Crystal & System & Method & Remark & Activation energy for reaction out of the adsorbed state from the Arrhenius equation at 250 °C [eV] & log10 of the rate constant from the adsorbed state in s⁻¹ at 250 °C & lg(k$_{rev}$/s⁻¹), T = 250 °C & log10 of the reaction probability at 250 °C \\
\hline
SiOCH model surface of methylated a-SiO$_2$ (2.8 Si-CH$_3$/nm², 1.4 OH/nm²) & reaction O-H* + MoOCl4 → O-MoOCl3* + HCl, 10 Pa gas pressure, 1.45 nm² cell & transition-state theory on rev-vdW-DF2//r2SCAN+rVV10 & this method missed its lab check on sticking probabilities; one patch of a glass that a learned potential made; the slab may have a lower form & 0.52 & 7.6 & 9.1 & -4.6 \\